compound & symmetry & system & method & energy difference ΔE with respect to the unstrained lattice [meV per atom] & τ [GPa] \\
\hline
r-BN & R3m & +4.5% shear strain between [1-100] and [11-20] & r2SCAN+rVV10 & 20.33 & 16.44 \\